First-principles data

MS1 gives Nb$_2$CSi (Pmn2$_1$) a heat of formation of -0.32 eV/atom. mBEEF gives AgNi$_2$Ga (P4/mmm) an electronic DOS in a window of about ±0.2 eV centered on the Fermi energy of 0.351 states/eV per atom. PET-OMat-S+D3(BJ) (machine-learned potential) predicts that ordered Sb$_2$Te$_{2.75}$S$_{0.25}$ (Pm) has an average volume per atom of 31.2 Å^3/atom. DFT (LDA) predicts that Ga$_4$Al$_3$N$_5$AsP (Cm) has an electronic DOS in a window of about ±0.4 eV centered on the Fermi energy of 0.062 states/eV per atom. DFT-r2SCAN gives Rb2CN2 (C2/m) a heat of formation of -0.59 eV/atom. vdW-DF-cx+U predicts that ordered Cd$_{0.2}$Hg$_{0.6}$Zn$_{0.2}$Te (Imm2) (2 GPa) has a computed VBM–CBM gap of 0.00 eV. rev-vdW-DF2 gives TaMo$_4$ (I4/mmm) an electronic DOS in a window of about ±0.2 eV centered on the Fermi energy of 0.442 states/eV per atom. MACE-MPA-0 (machine-learned potential) gives CsZnAs (P-6m2) a heat of formation of -0.43 eV/atom.